Computed values

| formula | space group | system | functional | remark | magnetic moment per atom [μ_B/atom] |
|---|---|---|---|---|---|
| CrNaF₆ (001) surface | Fm3̄m, no. 225 | 8.1-Å-thick slab | r2SCAN+rVV10 | - | 0.12 |
| RbTiSe2 | C2/c | - | LDA | - | 0.25 |
| CoZr₂S₄ (010) surface | Cm, no. 8 | 5.4-Å-thick slab | HSE06 | - | 0.26 |
| CuNi₃Co₆ (010) surface | Amm2, no. 38 | 12.3-Å-thick slab | HSE06 | - | 1.43 |
| InRh₂Pu₂ (100) surface | P4/mbm, no. 127 | 3.7-Å-thick slab | LDA | - | 2.12 |
| RhFe₄Zr₅ | P4/mmm, no. 123 | - | HSE06 | - | 0.48 |
| FeMnSi (101̄0) surface | P6̄2m, no. 189 | 10.9-Å-thick slab | GGA-PBEsol | - | 1.46 |
| Ni₂PtCo (100) surface | I4̄m2, no. 119 | 9.0-Å-thick slab | HISS | doubtful: the cells may be in different spin or electronic states, so their differences needn't come from the stated change | 1.09 |
| Mn₂ErSi₂ (100) surface | I4/mmm, no. 139 | 5.7-Å-thick slab | GGA-PBEsol | - | 1.37 |
| RbMn3Cr2S8 | C2/m | - | SOGGA11 | - | 0.88 |
| Ni₅Pd₃ | Cmmm, no. 65 | - | r²SCAN | - | 0.62 |
| Mg4Co | C2/c | (001) surface, 7.8 Å film | HSE06 | - | 0.28 |